Computed values

## MoRh2 (Pnma)
DFT-LDA results
calculated bandgap: 0.00 eV
lab value: MoRh2 (ε, hexagonal, P63/mmc): band gap 0 eV (a metal, no gap)